Calculated properties

AgSc5Se8 (F-43m) was studied in r2SCAN+rVV10, where its rms atomic displacement of silver per Cartesian direction at 298 K equals 0.131 Å, its rms atomic displacement of scandium per Cartesian direction at 298 K equals 0.110 Å and its rms atomic displacement of selenium per Cartesian direction at 298 K equals 0.108 Å.
Within r2SCAN+U, InCrO4 (Cmcm) is found to have an rms atomic displacement of indium per Cartesian direction at 298 K of 0.081 Å, an rms atomic displacement of chromium per Cartesian direction at 298 K of 0.076 Å and an rms atomic displacement of oxygen per Cartesian direction at 298 K of 0.096 Å.
Within r²SCAN, α-LiSiON is found to have an rms atomic displacement of lithium per Cartesian direction at 298 K of 0.105 Å, an rms atomic displacement of silicon per Cartesian direction at 298 K of 0.057 Å, an rms atomic displacement of oxygen per Cartesian direction at 298 K of 0.078 Å and an rms atomic displacement of nitrogen per Cartesian direction at 298 K of 0.064 Å.
Within r2SCAN+rVV10, Mn3Sb4(N2H4)2(OH)2S8 (P-1) is found to have an rms atomic displacement of manganese per Cartesian direction at 298 K of 0.129 Å, an rms atomic displacement of antimony per Cartesian direction at 298 K of 0.122 Å, an rms atomic displacement of oxygen per Cartesian direction at 298 K of 0.115 Å, an rms atomic displacement of nitrogen per Cartesian direction at 298 K of 0.127 Å, an rms atomic displacement of hydrogen per Cartesian direction at 298 K of 0.202 Å and an rms atomic displacement of sulfur per Cartesian direction at 298 K of 0.124 Å.
Within r²SCAN, Na3OsH7 (P42/mnm) is found to have an rms atomic displacement of sodium per Cartesian direction at 298 K of 0.154 Å, an rms atomic displacement of osmium per Cartesian direction at 298 K of 0.096 Å and an rms atomic displacement of hydrogen per Cartesian direction at 298 K of 0.192 Å.
BiMnInO6 (P-31c) was studied in r2SCAN+U, where its rms atomic displacement of bismuth per Cartesian direction at 298 K equals 0.062 Å, its rms atomic displacement of manganese per Cartesian direction at 298 K equals 0.058 Å, its rms atomic displacement of indium per Cartesian direction at 298 K equals 0.065 Å and its rms atomic displacement of oxygen per Cartesian direction at 298 K equals 0.077 Å.
Ir5B4 (P63/mmc) was studied in r²SCAN, where its rms atomic displacement of iridium per Cartesian direction at 298 K equals 0.058 Å and its rms atomic displacement of boron per Cartesian direction at 298 K equals 0.093 Å.
Within r2SCAN+U, CuCrSbO6 (P42nm) is found to have an rms atomic displacement of copper per Cartesian direction at 298 K of 0.057 Å, an rms atomic displacement of chromium per Cartesian direction at 298 K of 0.056 Å, an rms atomic displacement of antimony per Cartesian direction at 298 K of 0.053 Å and an rms atomic displacement of oxygen per Cartesian direction at 298 K of 0.073 Å.
Within r2SCAN+U, Co2(SeO3)F2 (Pnma) is found to have an rms atomic displacement of cobalt per Cartesian direction at 298 K of 0.079 Å, an rms atomic displacement of selenium per Cartesian direction at 298 K of 0.075 Å, an rms atomic displacement of oxygen per Cartesian direction at 298 K of 0.094 Å and an rms atomic displacement of fluorine per Cartesian direction at 298 K of 0.101 Å.
SnAs2O4 (P21/c) was studied in r²SCAN, where its rms atomic displacement of tin per Cartesian direction at 298 K equals 0.126 Å, its rms atomic displacement of arsenic per Cartesian direction at 298 K equals 0.121 Å and its rms atomic displacement of oxygen per Cartesian direction at 298 K equals 0.141 Å.
Within r²SCAN, VRhAs (Pnma) is found to have an rms atomic displacement of vanadium per Cartesian direction at 298 K of 0.072 Å, an rms atomic displacement of rhodium per Cartesian direction at 298 K of 0.063 Å and an rms atomic displacement of arsenic per Cartesian direction at 298 K of 0.063 Å.
Within r²SCAN, ScIn(PO4)2 (I-4m2) is found to have an rms atomic displacement of scandium per Cartesian direction at 298 K of 0.064 Å, an rms atomic displacement of indium per Cartesian direction at 298 K of 0.062 Å, an rms atomic displacement of phosphorus per Cartesian direction at 298 K of 0.059 Å and an rms atomic displacement of oxygen per Cartesian direction at 298 K of 0.081 Å.